DFT results

Task: estimate the r²SCAN with semicore states result for an O atom (bonded to 2 Ga and 1 Zn at 1.82 to 1.99 Å) in a-InGaZnO4 (cooling rate 270 K/ps) (non-defective cell, melt-quench realization 8) (remark: such values missed their lab check; a learned potential made the glass).
Answer: ¹⁷O C_Q 4.60 MHz

Q: What does transition-state theory on ωB97M-V//r²SCAN+rVV10 give for the reaction O-H* + WF6 → O-WF5* + HF at a full inhibitor layer of (dimethylamino)trimethylsilane (bound by SiMe3(NMe2) + H* → SiC3H9* + C2H7N; 2.8 per nm²), less one molecule per cell, on amorphous SiO2 surface with an OH density of 4.1 nm⁻² (1.45 nm² slab cell, gas phase at 10 Pa) (remark: not checked against measurements; one patch of a glass that a learned potential made; the slab has a lower form; with estimated vibrations)?
A: The log10 of the site-normalised net rate (s⁻¹) at 250 °C, parallel reactions not considered is -6.7, the log10 of the site-normalised net rate (s⁻¹) at 400 °C, parallel reactions not considered is -5.3 and the log10 of the site-normalised net rate (s⁻¹) at 550 °C, parallel reactions not considered is -4.3.